Calculated properties

K2LiOs2O6 [R-3, No. 148] (ε_[0001] = -2.4%, uniaxial) was studied in GGA-PBE, where its V/N equals 14 Å3/atom.